DFT results

formula, case, functional, remark, minimum Sn-O distance between adsorbate Sn and surface O [Å], "O-H(surf)···F hydrogen bond length (shortest, H···F) [Å]", largest change in tin-fluorine bond length on adsorption [Å]
"SnF4 adsorbed on hydroxylated α-Al2O3(0001), with 15.3 bridging OH per nm²", "coverage 0.73 per nm², intact", r²SCAN+rVV10, "at best metastable, as a reacted form is lower in r2SCAN+rVV10; a bond of the surface opens", 2.15, 1.55, 0.098